Computed values

Task: estimate the AM05 result for Cs3MoO3F3 in R3, #146 (remark: doubtful: it includes the strain energy of another functional's geometry).
Answer: formation energy -2.65 eV/atom

Task: estimate the DFT-LDA result for C10H8As3O6V in C2, #5 (remark: doubtful: it includes the strain energy of another functional's geometry).
Answer: formation energy -0.25 eV/atom

Q: What does mBEEF give for Sr4Bi2O in I4/mmm, #139?
A: The formation energy is -1.60 eV/atom.

Task: estimate the RPA@r²SCAN result for ZrTe in I41md.
Answer: formation energy -1.05 eV/atom

Q: What does r²SCAN give for Y2ZnPtO6 in C2/m, #12?
A: The formation energy is -2.46 eV/atom.

Task: estimate the WC result for NiAgPd2In2 in P3m1, #156.
Answer: formation energy -0.28 eV/atom

Q: What does HSE give for BaCaBiF in P4/nmm, #129?
A: The formation energy is -2.12 eV/atom.

Q: What does rev-vdW-DF2 give for Sn3Pt2Se10 in P-3m1, #164?
A: The formation energy is -0.35 eV/atom.

Task: estimate the N12 result for GaSCl in P2_1/m, #11 (remark: doubtful: it includes the strain energy of another functional's geometry).
Answer: formation energy -0.88 eV/atom

Q: What does AM05 give for Mg3Y4Ag in P4/mmm, #123 (remark: doubtful: it includes the strain energy of another functional's geometry)?
A: The formation energy is -0.14 eV/atom.

Q: What does r²SCAN give for Mg4HgO5 in C2/m, #12?
A: The formation energy is -2.38 eV/atom.

Q: What does PET-MAD-S 1.6 (machine-learned potential) give for TaNbMoS6 in Cm, #8 (remark: doubtful: it includes the strain energy of another functional's geometry)?
A: The formation energy is -1.09 eV/atom.